First-principles data

We ran LAK with a full core hole on r2SCAN geometries on an O atom (neighbours Ga at 1.83 Å (which has 5 O), In at 2.07 Å (5 O), In at 2.13 Å (6 O)) in amorphous 3:2:1 indium-gallium-zinc oxide (defect-free quenched configuration #7, spectral broadening 1 eV, measured ZnO peak used as the energy calibration standard) (remark: not checked against measurements; a learned potential made the glass) and found that its σ_peak (O K-edge absorption, 1st of 3 peaks) is 0.72 Mb, its O K-edge XAS intensity at the top of peak 2 of 3 (as a cross section) is 0.82 Mb and its O K-edge absorption cross section at the 3rd of 3 peaks is 0.45 Mb.
When an O atom (neighbours Ga at 1.90 Å (which has 3 O), Zn at 1.94 Å (4 O), In at 2.13 Å (5 O); 1.94 Å from the defect) at an O vacancy (charge 0; the missing O was bonded to 2 In, 1 Ga and 1 Zn; nearest metals Ga at 1.6 Å, In at 1.7 Å, Zn at 2.1 Å, In at 2.5 Å and In at 3.5 Å) in amorphous In-Ga-Zn oxide (In:Ga:Zn = 2:3:1) (1 eV broadening, energy scale calibrated to ZnO's measured peak) is calculated with r2SCAN with a full core hole (remark: not checked against measurements; a learned potential made the glass), the σ_peak (O K-edge absorption, 1st of 3 peaks) is 1.05 Mb, the O K-edge XAS intensity at the top of peak 2 of 3 (as a cross section) is 0.87 Mb and the O K-edge absorption cross section at the 3rd of 3 peaks is 0.51 Mb.
When an O atom (of a hydroxyl; neighbours Zn at 2.00 Å (which has 4 O), In at 2.17 Å (6 O), In at 2.24 Å (6 O); H at 1.020 Å; 1.02 Å from the defect) at interstitial H (charge +1; as a hydroxyl; nearest metals Zn at 2.3 Å, Zn at 2.4 Å, In at 2.4 Å, Zn at 2.4 Å and In at 2.8 Å) in amorphous indium-zinc oxide (1:2 In:Zn) (1 eV broadening, energies calibrated against the measured ZnO peak) is calculated with r2SCAN with a full core hole (remark: not checked against measurements; a learned potential made the glass), the σ_peak (O K-edge absorption, 1st of 2 peaks) is 0.76 Mb and the O K-edge XAS intensity at the top of peak 2 of 2 (as a cross section) is 1.62 Mb.
We ran r2SCAN with a full core hole on an O atom (neighbours Ga at 1.85 Å (which has 4 O), Zn at 1.91 Å (4 O), In at 2.18 Å (6 O)) in amorphous 1:2:1 indium-gallium-zinc oxide (defect-free quenched configuration #8, spectral broadening 1 eV, measured ZnO peak used as the energy calibration standard) (remark: not checked against measurements; a learned potential made the glass) and found that its σ_peak (O K-edge absorption, 1st of 3 peaks) is 1.20 Mb, its O K-edge XAS intensity at the top of peak 2 of 3 (as a cross section) is 0.98 Mb and its O K-edge absorption cross section at the 3rd of 3 peaks is 0.49 Mb.
We ran r2SCAN with a full core hole on an O atom (of a hydroxyl; neighbours Ga at 1.90 Å (which has 4 O), Zn at 2.07 Å (5 O); H at 0.978 Å; 0.98 Å from the defect) at interstitial H (charge +1; as a hydroxyl; nearest metals Ga at 2.4 Å, Zn at 2.6 Å, Zn at 2.8 Å, Ga at 2.8 Å and In at 3.0 Å) in amorphous 1:1:2 indium-gallium-zinc oxide (1 eV broadening, energies calibrated against the measured ZnO peak) (remark: not checked against measurements; a learned potential made the glass) and found that its σ_abs at the only O K-edge peak is 1.80 Mb.
We ran LAK with a full core hole on r2SCAN geometries on an O atom (neighbours Ga at 1.85 Å (which has 4 O), Ga at 1.91 Å (5 O), Ga at 1.96 Å (5 O); 2.31 Å from the defect) at an O vacancy (charge +2; the missing O was bonded to 4 Ga; nearest metals Ga at 2.1 Å, Ga at 2.2 Å, Ga at 2.3 Å, Ga at 2.5 Å and Ga at 3.4 Å) in amorphous-phase Ga2O3 (1 eV broadening, energies calibrated against the measured ZnO peak) (remark: not checked against measurements; a learned potential made the glass) and found that its σ_peak (O K-edge absorption, 1st of 4 peaks) is 1.13 Mb, its O K-edge XAS intensity at the top of peak 2 of 4 (as a cross section) is 1.01 Mb, its O K-edge absorption cross section at the 3rd of 4 peaks is 0.74 Mb and its O K-edge XAS peak cross-section (peak 4 of 4) is 0.62 Mb.
When an O atom (neighbours Ga at 1.89 Å (which has 4 O), Ga at 2.02 Å (5 O), In at 2.19 Å (7 O), In at 2.23 Å (6 O)) in amorphous indium-gallium oxide (2:1 In:Ga) (defect-free quenched configuration #2, spectral broadening 1 eV, measured ZnO peak used as the energy calibration standard) is calculated with LAK with a full core hole on r2SCAN geometries (remark: not checked against measurements; a learned potential made the glass), the σ_peak (O K-edge absorption, 1st of 4 peaks) is 0.99 Mb, the O K-edge XAS intensity at the top of peak 2 of 4 (as a cross section) is 0.70 Mb, the O K-edge absorption cross section at the 3rd of 4 peaks is 0.85 Mb and the O K-edge XAS peak cross-section (peak 4 of 4) is 0.33 Mb.
When an O atom (neighbours Ga at 1.91 Å (which has 4 O), Ga at 1.97 Å (4 O), Ga at 2.09 Å (5 O), Zn at 2.25 Å (4 O); 2.0 Å from the defect) at an O vacancy (charge +2; the missing O was bonded to 2 Ga and 1 Zn; nearest metals Zn at 1.9 Å, Ga at 1.9 Å, Ga at 3.0 Å, Zn at 3.3 Å and Ga at 3.5 Å) in amorphous gallium-zinc oxide (2:1 Ga:Zn) (1 eV broadening, energies calibrated against the measured ZnO peak) is calculated with r2SCAN with a full core hole (remark: not checked against measurements; a learned potential made the glass), the σ_peak (O K-edge absorption, 1st of 2 peaks) is 1.43 Mb and the O K-edge XAS intensity at the top of peak 2 of 2 (as a cross section) is 0.65 Mb.